First-principles data

Compound & Symmetry & System & Theory & E_CBM − ESS (lowest unoccupied surface state) [eV] & Directionally averaged tensile surface stress [N/m] \\
\hline
(10-12) Cs6K3AlSb4 surface & P6_3/mmc, no. 194 & terminated by a half-occupied layer of Cs over Sb, 2 K, Cs, 2 Cs, K, Al, 2 Cs, 2 Sb and 2 Sb & r²SCAN+rVV10 & 0.26 & 0.2 \\
(110) LiCa2C3H surface & P4/mbm, no. 127 & terminated by a half-occupied layer of Li2H2 over Ca & DFT-r2SCAN & 0.95 & 0.3 \\
Ca4GaNbO8 & P21/c & (001) surface, ending in O over O and CaO & DFT-r2SCAN & 0.34 & 0.3 \\
(011) CdAsP surface & I2_12_12_1, no. 24 & terminated by a half-occupied layer of Cd over As & DFT-r2SCAN & 0.34 & -0.6 \\
GaAlSb2 & I-42d & (110) surface, ending in GaAlSb2 over GaAlSb2 & r²SCAN+rVV10 & 0.30 & 0.5 \\
(11-1) Cu3TiO4 surface & P2/m, no. 10 & terminated by O over O and Cu3Ti & r²SCAN+U & 0.13 & 2.6 \\
(10-10) RhF3 surface & R-3c, no. 167 & terminated by RhF3 over RhF3 & DFT-r2SCAN & 0.89 & 0.1 \\
(111) Ni2TiO4 surface & Fd-3m, no. 227 & terminated by a half-occupied layer of Ni over 4 O & r²SCAN+U & 1.34 & -1.6 \\
(010) Sr3Ga3N5 surface & P-1, no. 2 & terminated by N over Sr & DFT-r2SCAN & 0.31 & 2.6 \\
Ga3AlO6 & R-3 & (0001) surface, ending in Ga over 3 O and Al & DFT-r2SCAN & 0.14 & -2.7 \\
(10-10) SnB2O3F2 surface & P31m, no. 157 & terminated by a half-occupied layer of SnO over BF & DFT-r2SCAN & 0.38 & 0.8 \\
(10-1) CaAlSiN3 surface & P2_1, no. 4 & terminated by N over Si & DFT-r2SCAN & 0.63 & 0.9 \\
(112) CuAlS2 surface & P-4m2, no. 115 & terminated by CuAlS2 over CuAlS2 & DFT-r2SCAN & 0.26 & 0.4 \\
α-Bi2O3 & P21/c & (10-1) surface, ending in Bi (out of BiO) over O (out of BiO) and Bi & DFT-r2SCAN & 0.20 & 0.2 \\
(10-11) ScCrN2 surface & R-3m, no. 166 & terminated by a half-occupied layer of N over a half-occupied layer of Cr, a half-occupied layer of N and Sc & DFT-r2SCAN & 0.90 & 2.3 \\
Ba3AsN & C2/m & (100) surface, ending in BaAs over 2 Ba & r²SCAN+rVV10 & 0.26 & 0.3 \\
(010) Cu2SiSe3 surface & Cc, no. 9 & terminated by CuSiSe2 over CuSe & DFT-r2SCAN & 0.22 & 1.1 \\
(001) SrSi(AsO4)2 surface & C2/m, no. 12 & terminated by a half-occupied layer of Sr over O & DFT-r2SCAN & 0.34 & -0.2 \\
(101) Ba2InMoO6 surface & I4/mmm, no. 139 & terminated by a half-occupied layer of In over BaO3 & r²SCAN+U & 0.11 & 1.0 \\
(10-12) Cu3PO4 surface & P-3m1, no. 164 & terminated by 2 O (out of Cu2O2) over Cu, P, a half-occupied layer of O, 2 Cu (out of Cu2O2) and O & DFT-r2SCAN & 0.17 & 1.5 \\
(101) ZrVO4 surface & I4_1/a, no. 88 & terminated by ZrO over O & r²SCAN+U & 0.18 & 3.0 \\
(101) BiGa2S4 surface & P4/nnc, no. 126 & terminated by a half-occupied layer of S over a half-occupied layer of Ga, a half-occupied layer of S, S, Ga, S and Bi & DFT-r2SCAN & 0.33 & 0.0 \\
(10-12) LaMg2ZnP3 surface & P6_3/mmc, no. 194 & terminated by a half-occupied layer of P over Mg & DFT-r2SCAN & 0.20 & -0.3 \\
(001) double perovskite La2MgPtO6 surface & - & terminated by a half-occupied layer of La2O2 over 2 O & DFT-r2SCAN & 0.33 & 1.2 \\